Calculated properties

Within RPBE//r2SCAN+rVV10, the etch step (*Si)2(*SiF)Si• + CH3Cl(g) → (*Si)2(*SiF)SiCl + CH3(g) (the dangling bond taking Cl from CH3Cl) on F-terminated Si(100)-(2×1) (one F per dimer atom) (periodic slab with a lateral area of 1.18 nm²) (remark: not checked against measurements) is found to have a binding energy of the reactant to the surface (negative if bound) of 0.22 eV, an overall reaction energy (isolated reactants to isolated products) of -0.18 eV, an E(adsorbed products) − E(separated reactants) of -0.14 eV and a desorption energy of the gas-phase product of -0.04 eV.
The reaction O-H* + Si2Cl6 → O-Si(SiCl3)Cl2* + HCl (first ligand exchange; SiCl3 = trichlorosilyl) on hydroxylated (101) surface of α-cristobalite SiO2, 4.9 OH nm⁻², all single silanols (1.63 nm² slab cell) was studied in RPBE//r2SCAN+rVV10 (remark: not checked against measurements), where its binding energy before reaction (negative if bound) equals 0.51 eV, its reaction energy ΔE, separated reactants → separated products equals 0.16 eV, its reaction energy to the adsorbed product state, referenced to the separated reactants, before desorption equals 0.49 eV and its desorption energy of the gaseous product equals -0.32 eV.
The reaction Si2H6(g) + H* → Si2H5* + H2(g) (exchange with a surface group; the molecule's Si atom gives one of its own H atoms to the leaving group, and takes the surface's) at a surface Ge atom next to Ge on H-covered Si(001)-2×1 (2.36 nm² cell) was studied in HSE06-D3(BJ)//r2SCAN+rVV10 (remark: not checked against measurements), where its binding energy before reaction (negative if bound) equals -0.53 eV, its reaction energy ΔE, separated reactants → separated products equals -0.62 eV, its reaction energy to the adsorbed product state, referenced to the separated reactants, before desorption equals -0.69 eV and its desorption energy of the gaseous product equals 0.07 eV.